First-principles data

At the r²SCAN+rVV10//rev-vdW-DF2 level, C2H4 adsorbed on Al/Rh-terminated RhAl(110) precovered with 5.9 AlCl per nm² (1.01 nm² cell) (remark: the same calculation in rev-vdW-DF2 missed its lab check on clean surfaces) shows a chemisorption or physisorption energy (negative if bound) of -0.62 eV and a coverage-induced change in adsorption energy from the clean surface (positive if weaker) of 0.65 eV.
According to rev-vdW-DF2, RhCl(CO)2(ads) on C2H5-precovered Rh(111) with a C2H5 areal density of 5.0 × 10^14 cm⁻² (slab cell with a surface area of 1.01 nm²) (remark: this method missed its lab check on clean surfaces; the layer rearranges into a higher form than its reference, and a lower one may exist) has a chemisorption or physisorption energy (negative if bound) of -2.34 eV and a coverage-induced change in adsorption energy from the clean surface (positive if weaker) of 1.24 eV.
According to HSE06-D3//r²SCAN+rVV10, hexafluorobutadiene adsorbed on GaN(0001), with NH2 on three in four of the top Ga atoms and NH3 on the rest (molecularly adsorbed at 0.95 per nm²) (remark: not checked against measurements; the slab has an unscreened polarization field; at best metastable, as a reacted form is lower in r2SCAN+rVV10) has an E_slab+ads − E_slab − E_ads,free of -0.37 eV.
According to rev-vdW-DF2, CH3C(CH3)NCHCH2 adsorbed on the Al-terminated Ni2Al3(10-11) surface (remark: this method missed its lab check) has a chemisorption or physisorption energy (negative if bound) of -2.89 eV and a formation energy taking CH4(g), NH3(g) and H2(g) as reference states of 2.98 eV.